DFT results

r2SCAN+rVV10 gives monoclinic CuMo2NbSe6 (space group No. 10) a magnetic moment per atom of 0.0 μB per atom. r2SCAN+rVV10 predicts that SrP3 (space group C2/m) has a magnetic moment per atom of 0.0 μB per atom. hybrid DFT (HSE06) predicts that delafossite AgRhO2 (space group R-3m) has a magnetic moment per atom of 0.0 μB per atom. HSE06+D3 gives monoclinic In2P2S5Se3 (space group No. 3) a magnetic moment per atom of 0.0 μB per atom. DFT (r2SCAN) predicts that orthorhombic BeO2Zn (space group No. 26) has a magnetic moment per atom of 0.0 μB per atom. DFT (LDA) gives hexagonal In3La3Pt2Ru (space group No. 189) a magnetic moment per atom of 0.0 μB per atom. DFT (r2SCAN) gives monoclinic Ba3O6Si (space group No. 15) a magnetic moment per atom of 0.0 μB per atom. DFT (PBEsol) predicts that Cs3KRa4Bi4Te4O24 (space group P-42m) has a magnetic moment per atom of 0.0 μB per atom. r2SCANh predicts that orthorhombic Ba6O24PdSn8Sr (space group No. 38) has a magnetic moment per atom of 0.0 μB per atom. DFT (LDA) predicts that hexagonal Ge4Zr5 (space group No. 193) has a magnetic moment per atom of 0.0 μB per atom. r2SCAN+U gives orthorhombic MgO3Te (space group No. 62) a magnetic moment per atom of 0.0 μB per atom. r2SCAN+D4 predicts that tetragonal STa2 (space group No. 129) has a magnetic moment per atom of 0.0 μB per atom. r2SCAN+rVV10 gives rhombohedral AlBiO3 (space group No. 161) a magnetic moment per atom of 0.0 μB per atom. r2SCANh predicts that Rb3La2AuS4 (space group P21/c) has a magnetic moment per atom of 0.0 μB per atom. DFT (r2SCAN) gives monoclinic C4Hf2Sc3Ti (space group No. 12) a magnetic moment per atom of 0.0 μB per atom. DFT (r2SCAN) predicts that Y5ON4 (space group I4/m) has a magnetic moment per atom of 0.0 μB per atom.